Computed values

compound, space group, method, remark, result
In7Ga2Bi2, C2/m, r²SCAN, elastically unstable, stiffness coefficient c46 -3.5 GPa
Pd2PtGa, P4/mbm, r²SCAN, -, stiffness coefficient c11 282 GPa; stiffness coefficient c12 125 GPa; stiffness coefficient c13 164 GPa; stiffness coefficient c33 254 GPa; stiffness coefficient c44 73.1 GPa; stiffness coefficient c66 37.9 GPa
C14H19NO, Pc, r²SCAN+rVV10, -, stiffness coefficient c46 -1.2 GPa
scheelite-type SmAsO4, -, r²SCAN, -, stiffness coefficient c16 -28.4 GPa